{"compound": "PtMn7", "space_group": "P-6m2", "method": "SevenNet-0 (machine-learned potential)", "remark": "without LO-TO splitting", "highest optical phonon frequency at Γ [1/cm]": 346}
{"compound": "LaCuGe", "space_group": "P-6m2", "system": "biaxial ε∥ = +0.75%, (0001) plane", "method": "MACE-MPA-0 (machine-learned potential)", "E_strained − E_unstrained [meV atom⁻¹]": 0.859, "mean biaxial stress (tension positive) [GPa]": 0.818}
{"compound": "Ca2CoO3Br", "space_group": "P4/nmm", "method": "HSE06+D3(BJ)", "V/N [Å³ per atom]": 14}
{"compound": "C6H4S4", "space_group": "P2_1/c", "system": "at 1.5 gigapascals", "method": "HSE06+D3(BJ)", "computed Eg [eV]": 2.0}
{"compound": "SnC2N2Se2", "space_group": "P-1", "method": "DFT (LDA)", "conduction-band effective mass [m₀]": 1.23}
{"compound": "ZrIrSi", "space_group": "P21/m", "method": "DFT (r2SCAN)", "D_calc [g/cm3]": 10.74, "avg. NN distance rNN [Å]": 2.549, "a [Å]": 6.567, "length of lattice vector b [Å]": 3.906, "unit-cell parameter c [Å]": 11.27, "conventional unit-cell parameter β [deg]": 90.33}
{"compound": "Sn", "space_group": "Cmcm", "system": "biaxial ε∥ = +1.5%, (001) plane", "method": "GFN1-xTB (tight binding)", "E_strained − E_unstrained [meV atom⁻¹]": 3.885, "mean biaxial stress (tension positive) [GPa]": 1.075}
{"compound": "Na4NpO5", "space_group": "I4/m", "method": "DFT (r2SCAN)", "remark": "doubtful", "elastic tensor component C44 [GPa]": 46.10, "Voigt-Reuss-Hill Poisson ratio ν_VRH": 0.215, "longitudinal acoustic velocity (polycrystalline average) [km/s]": 4.547, "speed of sound (shear waves, polycrystal) [km/s]": 2.739, "Debye temperature from elastic constants [K]": 384.9}
{"compound": "Ba2Ti2SnO8", "space_group": "C2/m", "method": "vdW-DF3-opt1", "remark": "doubtful", "conduction-band effective mass [m₀]": 2.59}
{"compound": "CrPtF6", "space_group": "P-1", "system": "spins alternating (100) planes", "method": "DFT-PBEsol", "highest spin moment of any atom [μ_B]": 2.389}
{"compound": "BaIrRhP2", "space_group": "I-4m2", "method": "DFT-PBEsol", "remark": "without LO-TO splitting", "highest optical phonon frequency at Γ [1/cm]": 417}
{"compound": "MoTlOF2", "space_group": "Imma", "system": "Imma ordering", "method": "DFT-PBEsol", "electronic density of states near the Fermi level (within about 0.4 eV) [states/eV per atom]": 0.455, "E − E(P4/mmm ordering) [meV atom⁻¹]": -61.42}
{"compound": "Rb3RhO4", "space_group": "I4/mmm", "method": "v2-sregTM", "electronic density of states near the Fermi level (within about 0.2 eV) [states/eV per atom]": 0.330, "spin polarization around the Fermi energy [%]": 99.48, "highest spin moment of any atom [μ_B]": 0.912}
{"compound": "Cu2HgSnSSe3", "space_group": "Cm", "method": "DFT (r2SCAN)", "a [Å]": 8.189, "length of lattice vector b [Å]": 8.207, "unit-cell parameter c [Å]": 6.979, "D_calc [g/cm3]": 6.231, "avg. NN distance rNN [Å]": 2.400, "conventional unit-cell parameter β [deg]": 125.6}
{"compound": "W2Co2NiRh", "space_group": "C2", "system": "biaxial ε∥ = -1.6%, (001) plane", "method": "PET-OMAD-S (machine-learned potential)", "V/N [Å³ per atom]": 12}
{"compound": "Mg2PbZnTe4", "space_group": "Pm", "system": "+1% uniaxial deformation along [100]", "method": "TPSSh", "threshold energy for strong absorption (10 per micrometer) [eV]": 2.475, "reflectivity at 589 nm [%]": 28.21, "refractive index at 589 nm": 3.265, "k at 589 nm": 0.038, "refractive index at 193 nm": 1.672, "k at 193 nm": 2.151}
{"compound": "RbTlLi2Cd2Te4", "space_group": "C222", "method": "DFT (LDA)", "conduction-band effective mass [m₀]": 0.34}
{"compound": "PtPdV6Si4", "space_group": "Pm", "system": "-1% uniaxial deformation along [010]", "method": "DFT-PBEsol", "electronic density of states near the Fermi level (within about 0.4 eV) [states/eV per atom]": 0.761, "E_strained − E_unstrained [meV atom⁻¹]": 0.672, "applied uniaxial stress (σ > 0 for tension) [GPa]": -1.394}
{"compound": "IrNi2AgO6", "space_group": "R3", "method": "LDA+U", "net magnetic moment μ [μB/atom]": 0.3}
{"compound": "Cd4ZnHgSe5Te", "space_group": "Cm", "system": "uniaxial ε_[001] = +3%, ε⊥ = 0", "method": "hybrid DFT (HSE06)", "avg. NN distance rNN [Å]": 2.645, "shortest bond length from Hg to its first coordination sphere [Å]": 2.690, "largest Hg–ligand distance in the first coordination shell [Å]": 2.805}
{"compound": "C9H14I6N2O4", "space_group": "P2_1", "method": "rVV10", "formation energy from the elements [eV/atom]": -0.4}
{"compound": "NbMoSe4", "space_group": "Pm", "method": "DFT (r2SCAN)", "computed Eg [eV]": 0.0}
{"compound": "In6TaVO8", "space_group": "Pmm2", "system": "biaxial ε∥ = -0.8%, (001) plane", "method": "hybrid DFT (HSE06)", "a [Å]": 5.878, "length of lattice vector b [Å]": 7.816, "unit-cell parameter c [Å]": 6.898, "D_calc [g/cm3]": 5.495, "avg. NN distance rNN [Å]": 2.007, "shortest bond length from Ta to its first coordination sphere [Å]": 1.842}
{"compound": "SrHOI", "space_group": "P6_3mc", "method": "PBEsol+D3", "hole eff. mass (directional harmonic avg.) [m₀]": 0.828}